DFT results

compound; symmetry; system; theory; interstitial hydrogen's donor level below the conduction-band bottom [eV]; defect's acceptor level, above the valence-band top [eV]; defect's deepest level, from the nearer band edge [eV]
InGaS₃; P1̄; H at an interstitial site; r²SCAN, against HSE06's band edges; 0.56; 2.51; 0.56